Computed values

1. CrNi2Pt3 in Cmmm: r2SCAN volumetric mass density 15.5 g/cm³
2. Ba₂LaSbO₆ in C2/m: r2SCAN volumetric mass density 6.49 g/cm³
3. ordered GeTe₀.₅Se₀.₅ in Pmc2₁: r2SCAN+rVV10 volumetric mass density 5.76 g/cm³
4. C₁₀H₆O₄ in Fdd2: r2SCAN+rVV10 volumetric mass density 1.63 g/cm³
5. CaHf₂F₁₁ in Ibam: r2SCAN volumetric mass density 4.82 g/cm³
6. BaPt₃P₃ in Pm-3n: r2SCAN (remark: elastically unstable) volumetric mass density 9.37 g/cm³
7. CaYAuS₃ in Cmcm: r2SCAN volumetric mass density 5.36 g/cm³
8. cesium carbonate in Pnma: r2SCAN (remark: elastically unstable) volumetric mass density 4.12 g/cm³; vs experiment: Cs2CO3 (P21/c): density = 4.24 g/cm³
9. palladium trifluoride in Pnma: r2SCAN volumetric mass density 5.08 g/cm³
10. Sr₂LaCu₄O₈ in Cmmm: r2SCAN (remark: elastically unstable) volumetric mass density 5.85 g/cm³
11. KCO in I4/mmm: r2SCAN (remark: elastically unstable) volumetric mass density 2.30 g/cm³
12. SrSeF₆ in R-3m: r2SCAN volumetric mass density 4.32 g/cm³